We ran ωB97M(2)//PBE0-D3(BJ) on the gas-phase reaction AsCl2 → AsCl + Cl and found that its ΔH_diss(298 K) of the bond is 306.5 kJ/mol. We ran r²SCAN-D4//PBE0-D3(BJ) on the gas-phase reaction Te(NMe2)2 → Te(NMe2) + NMe2 (remark: not checked against measurements) and found that its ΔH_diss(298 K) of the bond is 148.8 kJ/mol. We ran ωB97M(2)//PBE0-D3(BJ) on the gas-phase reaction BCl2(NHEt) → BCl2 + NHEt (remark: not checked against measurements) and found that its ΔH_diss(298 K) of the bond is 554.0 kJ/mol. We ran ωB97M(2)//PBE0-D3(BJ) on the gas-phase reaction GaMe3(thf) → GaMe3 + THF (thf: tetrahydrofuran) (remark: this method missed its lab check) and found that its ΔH_diss(298 K) of the bond is 62.5 kJ/mol. We ran ωB97M(2)//PBE0-D3(BJ) on the gas-phase reaction Zr(MeCp)Me3 → Zr(MeCp)Me2 + Me (remark: not checked against measurements) and found that its ΔH_diss(298 K) of the bond is 304.8 kJ/mol. We ran CCSD(T)//PBE0-D3(BJ) on the gas-phase reaction Zr(NMe2)3(OtBu) → Zr(NMe2)3 + OtBu (remark: not checked against measurements) and found that its ΔH_diss(298 K) of the bond is 500.9 kJ/mol. When the gas-phase reaction Fe(PF3)3 → Fe(PF3)2 + PF3 is calculated with PBE0-D3(BJ) (remark: this method missed its lab check), the ΔH_diss(298 K) of the bond is 158.8 kJ/mol and the ΔS_rxn at 298 K and 1 bar is 184 J/(mol K). When the gas-phase reaction BMe2F → BMe2 + F is calculated with ωB97M(2)//PBE0-D3(BJ) (remark: not checked against measurements), the ΔH_diss(298 K) of the bond is 708.2 kJ/mol. When the gas-phase reaction AlH3(PMe3) → AlH3 + PMe3 is calculated with PBE0-D3(BJ) (remark: this method missed its lab check), the ΔH_diss(298 K) of the bond is 122.3 kJ/mol and the ΔS_rxn at 298 K and 1 bar is 133 J/(mol K). When the gas-phase reaction SiCpF3 → SiF3 + Cp is calculated with ωB97M(2)//PBE0-D3(BJ) (remark: not checked against measurements), the ΔH_diss(298 K) of the bond is 347.4 kJ/mol. We ran CCSD(T)//PBE0-D3(BJ) on the gas-phase reaction YCp2(OEt) → YCp2 + OEt (remark: not checked against measurements; the program warned about an electronic state) and found that its ΔH_diss(298 K) of the bond is 487.6 kJ/mol. When the gas-phase reaction Ir(allyl)(CO)2 → Ir(allyl)(CO) + CO is calculated with PBE0-D3(BJ) (remark: not checked against measurements), the ΔH_diss(298 K) of the bond is 259.5 kJ/mol and the ΔS_rxn at 298 K and 1 bar is 159 J/(mol K). When the gas-phase reaction SnH3(OtBu) → SnH3 + OtBu is calculated with CCSD(T)//PBE0-D3(BJ) (remark: not checked against measurements), the ΔH_diss(298 K) of the bond is 334.7 kJ/mol. We ran CCSD(T)//PBE0-D3(BJ) on the gas-phase reaction BiH2(NHtBu) → BiH2 + NHtBu (remark: not checked against measurements) and found that its ΔH_diss(298 K) of the bond is 194.0 kJ/mol. We ran PBE0-D3(BJ) on the gas-phase reaction TaCl4(OSiMe3) → TaCl4 + OSiMe3 (remark: not checked against measurements) and found that its ΔH_diss(298 K) of the bond is 455.9 kJ/mol and its ΔS_rxn at 298 K and 1 bar is 188 J/(mol K). We ran r²SCAN-D4//PBE0-D3(BJ) on the gas-phase reaction GeMe2(NH2)2 → GeMe(NH2)2 + Me and found that its ΔH_diss(298 K) of the bond is 294.5 kJ/mol. We ran ωB97M(2)//PBE0-D3(BJ) on the gas-phase reaction P(OMe)3 → P(OMe)2 + OMe (remark: not checked against measurements) and found that its ΔH_diss(298 K) of the bond is 390.1 kJ/mol. We ran ωB97M-V//PBE0-D3(BJ) on the gas-phase reaction B(OiPr)3 → B(OiPr)2 + OiPr (remark: not checked against measurements) and found that its ΔH_diss(298 K) of the bond is 574.2 kJ/mol, its Gibbs free energy change of the reaction at 298 K and 1 bar is 511 kJ/mol, its Gibbs free energy change of the reaction at 500 K and 1 bar is 465 kJ/mol and its Gibbs free energy change of the reaction at 700 K and 1 bar is 419 kJ/mol. We ran ωB97M(2)//PBE0-D3(BJ) on the gas-phase reaction SiH2(NHtBu)2 → SiH2(NHtBu) + NHtBu (remark: not checked against measurements) and found that its ΔH_diss(298 K) of the bond is 425.4 kJ/mol. When the gas-phase reaction ZnMe(OH) → ZnMe + OH is calculated with r²SCAN-D4//PBE0-D3(BJ) (remark: not checked against measurements), the ΔH_diss(298 K) of the bond is 417.0 kJ/mol. When the gas-phase reaction TaF5(PMe3) → TaF5 + PMe3 is calculated with PBE0-D3(BJ) (remark: not checked against measurements), the ΔH_diss(298 K) of the bond is 122.3 kJ/mol and the ΔS_rxn at 298 K and 1 bar is 141 J/(mol K). We ran CCSD(T)//PBE0-D3(BJ) on the gas-phase reaction Si(vinyl)Cl3 → SiCl3 + vinyl (remark: not checked against measurements) and found that its ΔH_diss(298 K) of the bond is 420.8 kJ/mol. We ran PBE0-D3(BJ) on the gas-phase reaction Zr(NMe2)4(NHMe2) → Zr(NMe2)4 + HNMe2 (remark: not checked against measurements) and found that its ΔH_diss(298 K) of the bond is 55.4 kJ/mol and its ΔS_rxn at 298 K and 1 bar is 189 J/(mol K). We ran r²SCAN-D4//PBE0-D3(BJ) on the gas-phase reaction YCp3(OH2) → YCp3 + H2O (remark: not checked against measurements) and found that its ΔH_diss(298 K) of the bond is 53.9 kJ/mol.